crystal; space group; method; volume per atom [Å3/atom]
TiMnN2; Pna21; r²SCAN; 12
WMoB2; Pmc21; r²SCAN; 10